| compound | space group | case | theory | remark | E_form [eV/atom] |
|---|---|---|---|---|---|
| tetragonal Ti4CuAl intermetallic | P4/mmm | - | r²SCAN | - | -0.2 |
| orthorhombic HMnOCl | Cmc21 | - | GGA-PBEsol | - | -1.2 |
| rhombohedral palladium mercury oxide Pd4HgO8 | R-3m | - | DFT-LDA | doubtful: it includes the strain energy of another functional's geometry | -0.6 |
| orthorhombic Zr2PtNi intermetallic | Amm2 | - | PET-OMat-S (machine-learned potential) | - | -0.8 |
| triclinic Au2N4TeSe | P-1 | 100% unlike-species pairs, P-1 ordering | rev-vdW-DF2 | - | 0.0 |
| Ta5Nb4 | I4/mmm | - | PET-OMat-S (machine-learned potential) | - | 0.0 |
| tetragonal Ba2Au5Sb2P | P-4m2 | - | GGA-PBEsol | - | -0.5 |
| Fe3Pd4 | C2/m | - | PET-OMat-S (machine-learned potential) | - | -0.1 |
| orthorhombic Ir3Ni2GeSi4 | Amm2 | - | GGA-PBEsol | - | -0.4 |
| tetragonal LaIr2Ga2 intermetallic | I4/mmm | - | rev-vdW-DF2 | - | -0.7 |
| tetragonal ruthenium aluminum silicide Ru12AlSi3 | P4/mmm | - | GGA-PBEsol | - | 0.0 |
| Mg2HgZn2Te5 | R3m | - | GGA-PBEsol | - | -0.5 |
| V2MoO6 | P-31m | - | WC | doubtful: it includes the strain energy of another functional's geometry | -2.4 |
| tetragonal LaFeGa5 intermetallic | P4/mmm | - | PET-OMat-S (machine-learned potential) | not the ground state | -0.4 |
| HfTiAg | P4/mmm | - | r²SCAN | - | -0.1 |
| Zr2FeAl3 | P63/mmc | - | optB86b-vdW | not the ground state; doubtful: it includes the strain energy of another functional's geometry | -0.5 |
| tetragonal calcium cobalt palladium germanide CaCoPdGe2 | I-4m2 | - | r²SCAN | - | -0.5 |
| monoclinic Ag2BiSbO4 | C2 | - | r²SCAN | - | -0.9 |
| hexagonal lanthanum copper tin selenide La3CuSnSe7 | P63 | - | GGA-PBEsol | - | -1.4 |
| monoclinic cesium barium cadmium sulfide Cs2BaCd2S4 | C2/m | - | GGA-PBEsol | - | -1.2 |
| trigonal Cr2AsTe6 | P-31m | - | SevenNet-l3i5 (machine-learned potential) | doubtful: it relaxed to a cell whose proportions differ from the given one's by over 8% | -0.2 |
| trigonal Sn6Se5Te | P-3m1 | - | rMS-RPBEl | doubtful: it includes the strain energy of another functional's geometry | -0.3 |
| monoclinic Sc4GaSeS2 | P2/m | - | SevenNet-l3i5 (machine-learned potential) | - | -1.5 |
| orthorhombic CrPd3Rh5 intermetallic | Imm2 | - | r²SCAN | doubtful | 0.0 |